Computed values

compound & symmetry & theory & remark & volume [Å³/atom] \\
\hline
CuCo$_{2}$Nb & Fm$\bar{3}$m, No. 225 & HSE & doubtful: a missing or small moment may come from starting with too little spin, or none & 12 \\
Al$_{3}$GaPNAs$_{2}$ & Cm, No. 8 & PET-OMAD-S (machine-learned potential) & - & 19 \\
GaAlZnSe$_{3}$Te & P1, No. 1 & SevenNet-l3i5 (machine-learned potential) & - & 27 \\
CdLi$_{2}$I$_{4}$ & P$\bar{4}$2m, No. 111 & HSE & - & 38 \\